Formula & Space group & Theory & Remark & Net moment [μB per atom] \\
\hline
W$_{2}$SeS$_{2}$Cl & #25 & r2SCAN+rVV10 & - & 0.00 \\
PtGaAl & P4/nmm & r2SCAN meta-GGA & - & 0.00 \\
CaN & C2/m & HSE06 hybrid DFT & - & 0.00 \\
In$_{6}$CrO$_{12}$ & #148 & r2SCAN meta-GGA & - & 0.00 \\
NbTe$_{2}$ & #10 & r2SCAN+rVV10 & - & 0.00 \\
La2Mo5N9 & P4/mmm & r2SCAN meta-GGA & - & 0.00 \\
MgFeTi$_{4}$O$_{10}$ & #38 & r2SCAN+U & - & 0.00 \\
Hf$_{5}$CoSi$_{4}$ & #128 & r2SCAN meta-GGA & - & 0.21 \\
Heusler Ru$_{2}$MnSn & - & r2SCAN meta-GGA & - & 0.00 \\
NaMg$_{2}$Cd$_{2}$P$_{3}$ & #166 & DFT (PBEsol) & - & 0.00 \\
NaPt2CrO6 & P63/mcm & r2SCAN+U & the magnetic order is undecided & 0.30 \\
Gd$_{2}$CoGa$_{3}$ & #191 & r2SCAN meta-GGA & - & 2.29 \\
ordered LiI$_{0.5}$Cl$_{0.5}$ & #156 & r2SCAN meta-GGA & - & 0.00 \\
CrNiAgF₆ & No. 146 & DFT (PBE) & - & 0.56 \\
K$_{3}$Mn$_{2}$Cl$_{7}$ & #139 & r2SCAN+U+rVV10 & - & 0.00 \\
wolframite-type GaTaO$_{4}$ & #13 & HSEsol & - & 0.00 \\